Simulation summary

Crystal	Symmetry	Case	Functional	Remark	Result
protonolysis reaction Zr(OH)3Cl(g) + H2O(g) → Zr(OH)4(g) + HCl(g)	-	-	r2SCAN-D4//ωB97X-D3(BJ)	the same calculation in ωB97M-V missed its lab check on transition metals' reaction enthalpies	H(products) − H(reactants) at 298 K 43.0 kJ mol⁻¹
4H-SiC	P63mc	Rh on Si's site, 4H polytype, charge -2, spin 3/2, on the hexagonal site of Si, about C3v symmetry, nucleus: C with 4 Si at 1.87 to 1.91 Å, 4.79 Å from the atom with the most spin, mean of 3 alike	r2SCAN on HSE06 geometries	-	Voronoi spin population of the atom 0.013 electrons
polar orthorhombic (Pca21) Hf0.25Zr0.75O2 with Mg on 3.12% of the cation sites and compensating vacancies on 1.56% of the O sites	-	stress-free, one quasi-random Zr24Hf7MgO63 cell, single domain, axis 1 the long one and 3 along the polarization as counted from fluorite	LDA	not checked against measurements	elastic modulus C44 82 GPa; elastic modulus C55 85 GPa; elastic modulus C66 121 GPa
bare, unpassivated (10-10) AlN	-	surface Al atom (bonded to 3 N, and to N of the adsorbate; level with the adsorbate-free surface's top heavy atom; one of 3 alike) beside the adsorbed product of the step Ti(NMe2)4 → Ti(NMe2)3* + NMe2*, coverage = 1.08/nm2	HSE06 ΔSCF on r2SCAN+rVV10 geometries	its lab check passed, but had no case like this; its calibration, in a metal, may not carry over; the product may have lower forms	binding energy Eb of the aluminum 2p3/2 level with respect to the vacuum level of the surface without adsorbates (calibrated to one measured line) 77.80 eV